Calculated properties

## ScLaO$_3$ (P$\bar{6}$m2), neutral O vacancy (V$_{O}$), simulation box of 45 atoms
BEEF-vdW results
remark: doubtful: the moment doesn't fit the electron count, so bands are partly filled on this k-mesh
M$_{tot}$ per cell: 0.998 Bohr magnetons
maximum local spin moment: 0.087 Bohr magnetons

## Fe2CoGa (P4/mmm), Pd substituting for Co, 1 in 8
PBEsol results
unit-cell edge length a: 3.541 Å
c: 3.719 Å
average bond length at the dopant site (12 nearest neighbors): 2.603 Å
relative change in volume per atom: 1.363 %

## InCu$_2$Ba (R$\bar{3}$m), (11$\bar{2}$0) face, 4.5 Å slab
HSE06 results
remark: doubtful: it includes the strain energy of another functional's geometry
surface energy σ: 0.7 J/m2

## Ti2Se (C2/m), (100) surface, 13.7 Å film
r²SCAN results
mean NN distance: 2.599 Å
vertical distance between the film's topmost and bottommost nuclei: 11.48 Å
shortest interatomic distance: 2.541 Å

## ordered Mg$_{0.625}$Zn$_{0.375}$O (P2/m), substitutional Li impurity at the Mg site (Li$_{Mg}$) (site 2 of 3), 1 out of 10
HSE06 results
calculated widest band gap in the vicinity of the Fermi level: 4.361 eV
calculated electronic gap between occupied and empty levels: 0.000 eV
M$_{tot}$ per cell: 1 Bohr magnetons
maximum local spin moment: 0.119 Bohr magnetons

## Ba3In2As2P2 (Cm)
HSE06 results
mixing energy relative to Ba$_3$In$_2$As$_4$ and Ba$_3$In$_2$P$_4$ in the C2/m structure: 2.426 meV atom⁻¹

## CaAu4Cd2 (I4/mmm), (100) surface, 7.1 Å film
r²SCAN results
workfunction: 4.3 eV

## Al$_4$PdIr$_2$La (R$\bar{3}$m)
r²SCAN results
density of electronic states g(E) within roughly 0.2 eV on either side of the Fermi level: 0.374 states/eV per atom

## InY$_2$LaO (P4/mmm), neutral interstitial O (O$_{i}$), 30-atom supercell, referenced to the pure elements
HSE06 results
remark: doubtful: it includes the strain energy of another functional's geometry
formation enthalpy: -4.4 eV

## Al$_2$Rh (Fm$\bar{3}$m)
HSE06 results
calculated bandgap: 0.0 eV

## hexagonal BiK$_3$ (P6$_3$/mmc), (0001) face, 21.7 Å slab
HISS+SOC results
calculated E$_g$^dir: 0.255 eV

## Rb2AuCl (R-3m), (10-10) surface, 5.4 Å film
mBEEF results
remark: doubtful: it includes the strain energy of another functional's geometry
surface energy σ: 0.2 J/m2